DFT results

| crystal | symmetry | system | functional | surface energy σ [J/m2] |
|---|---|---|---|---|
| Ti₂NbPt₃ | Imma | (001) face, thickness t = 11.8 Å | PET-OMat-S (machine-learned potential) | 2.19 |
| MgNbPt₂ | P4/mmm | (110) face, thickness t = 4.0 Å | PET-OMat-S (machine-learned potential) | 1.79 |